{"formula": "alpha-quartz SiO2", "sg": "P3221", "case": "B on Si's site next to N on O's site, charge -1, spin 1/2, about C1 symmetry, nucleus: N with 1 B at 1.53 Å and 1 Si at 1.69 Å, part of the defect and with the most spin", "xc": "HSE06", "isotropic hyperfine parameter A_iso of ¹⁴N [MHz]": 25.7, "dipolar hyperfine coupling T of ¹⁴N (A∥ = A_iso + 2T) [MHz]": 40.0, "¹⁴N NQCC [MHz]": 5.74, "asymmetry parameter of the electric-field-gradient (EFG) tensor": 0.68, "∫(ρ↑ − ρ↓) dV over the atom's Voronoi cell [electrons]": 0.874, "spin-up minus spin-down s occupation in the atom's PAW sphere [electrons]": 0.020}
{"formula": "an O vacancy in amorphous InGaZnO4 (cooled at 270 K/ps)", "case": "168-atom sample no. 4", "xc": "HSE06 (relaxed in HSE06) + transition-state theory with r2SCAN prefactors", "remark": "a learned potential made the glass; not checked against measurements; corrected for the glass's own relaxation", "log10 of the defect diffusion coefficient in cm²/s at 100 °C, with the Fermi level at the CBM and trapping at charge 0": -25.7, "log10 of the defect diffusion coefficient in cm²/s at 200 °C, with the Fermi level at the CBM and trapping at charge 0": -20.6, "log10 of the defect diffusion coefficient in cm²/s at 300 °C, with the Fermi level at the CBM and trapping at charge 0": -17.3, "log10 of the defect diffusion coefficient in cm²/s at 400 °C, with the Fermi level at the CBM and trapping at charge 0": -14.9}